First-principles data

## amorphous Ga-Zn mixed oxide with a molar Ga-to-Zn ratio of 2:1, O atom (bonded to 3 Ga at 1.88 to 1.90 Å), defect-free, quenched sample 7
HSE06 on r2SCAN geometries results
remark: such values missed their lab check; a learned potential made the glass
NQCC C_Q for ¹⁷O: 6.08 MHz